Computed values

At the DD-r2SCAN level, Sb on Si's site next to interstitial C in diamond cubic Si (space group Fd-3m) (net spin 0 μB at charge +1 and 1 μB at charge 0) (remark: such values missed their lab check) shows a photoluminescence linewidth at 0 K for recombination of a conduction-band electron with the defect in charge state +1 of 0.05 eV and an emission FWHM at 0 K for hole capture in charge state 0 of 0.13 eV.
According to DD-r2SCAN, a substitutional nitrogen impurity at the oxygen site adjacent to an oxygen vacancy (N<sub>O</sub>–V<sub>O</sub>) in monoclinic HfO<sub>2</sub> (space group P2<sub>1</sub>/c, no. 14) (4-fold Hf-coordinated O site (mean distance 2.20 Å) and 3-fold Hf-coordinated O site (mean distance 2.08 Å), total magnetic moment 0 μB for q = +1 and 1 μB for q = 0) (remark: such values missed their lab check) has a photoluminescence linewidth at 0 K for recombination of a conduction-band electron with the defect in charge state +1 of 0.50 eV.
According to DD-r2SCAN, a substitutional rhenium impurity at the aluminum site (Re<sub>Al</sub>) in wurtzite AlN (net spin moment: 0 μB for charge 0, 1 μB for charge -1, metastable defect configuration for charge -1) (remark: such values missed their lab check) has a photoluminescence linewidth at 0 K for recombination of a conduction-band electron with the defect in charge state 0 of 0.51 eV and an emission FWHM at 0 K for hole capture in charge state -1 of 0.55 eV.
At the HSE06 level, a substitutional copper impurity at the zirconium site (Cu<sub>Zr</sub>) in monoclinic ZrO<sub>2</sub> (space group P2<sub>1</sub>/c, no. 14) (total magnetic moment 1 μB for q = -2 and 0 μB for q = -3) (remark: the host also self-traps holes; such values missed their lab check) shows an emission FWHM at 0 K for hole capture in charge state -3 of 0.53 eV.
At the HISS level, B on Si's site next to O on N's site in beta-Si3N4 (space group P63/m) (on the N site with 3 Si neighbours at a mean 1.74 Å, net spin 1 μB at charge -1 and 0 μB at charge -2, in a metastable form at charge -2) (remark: one charge is never the lowest (negative U); the pair isn't bound at some charges; such values missed their lab check) shows an emission FWHM at 0 K for hole capture in charge state -2 of 0.88 eV.
According to HSE06, P on Si's site next to a vacancy of C in 4H-SiC (space group P63mc) (on the hexagonal site of Si and the quasi-cubic site of C, net spin 0 μB at charge +3 and 1 μB at charge +2, in a metastable form at charge +2) (remark: the pair isn't bound at some charges; such values missed their lab check) has a photoluminescence linewidth at 0 K for recombination of a conduction-band electron with the defect in charge state +3 of 0.36 eV.
At the HSE06 level, a substitutional antimony impurity at the silicon site (Sb<sub>Si</sub>) in Si<sub>2</sub>N<sub>2</sub>O (space group Cmc2<sub>1</sub>, no. 36) (net spin moment: 1 μB for charge -2, 0 μB for charge -3, metastable defect configuration for charge -2) (remark: one charge is never the lowest (negative U); the same atoms are lower as another defect; such values missed their lab check) shows an emission FWHM at 0 K for hole capture in charge state -3 of 0.56 eV.
According to HISS, Ga on In's site next to a vacancy of In in bixbyite In2O3 (space group Ia-3) (on the In site with 6 O neighbours at a mean 2.19 Å and the In site with 6 O neighbours at a mean 2.19 Å, net spin 2 μB at charge +1 and 1 μB at charge 0) (remark: the same atoms are lower as another defect; such values missed their lab check) has a photoluminescence linewidth at 0 K for recombination of a conduction-band electron with the defect in charge state +1 of 0.50 eV.
According to HSE06, a substitutional nitrogen impurity at the oxygen site adjacent to zinc on the gallium site (N<sub>O</sub>–Zn<sub>Ga</sub>) in ZnGaInO<sub>4</sub> (space group P2/m, no. 10) (no cation disorder, O site with first shell of 2 Ga + 2 Zn at mean distance 2.03 Å, net spin moment 1 μB in charge state -1 and 0 μB in charge state -2) (remark: the pair isn't bound at some charges; such values missed their lab check) has an emission FWHM at 0 K for hole capture in charge state -2 of 0.40 eV.
According to HSE06, a substitutional germanium impurity at the zinc site (Ge<sub>Zn</sub>) in cubic ZnSe (total magnetic moment 0 μB for q = +2 and 1 μB for q = +1) (remark: such values missed their lab check) has a photoluminescence linewidth at 0 K for recombination of a conduction-band electron with the defect in charge state +2 of 0.27 eV and an emission FWHM at 0 K for hole capture in charge state +1 of 0.24 eV.